Compound & Space group & System & Method & Lattice constant a [Å] & Lattice constant c [Å] & Density [g/cm³] & Mean distance to the nearest neighbour [Å] & Mean distance from the Nb site to its 6 nearest neighbours [Å] \\
\hline
Nb₂SnPb₃O₉ & P4/mmm & at 1.5 GPa & r²SCAN & 4.054 & 12.19 & 8.868 & 2.189 & 2.027 \\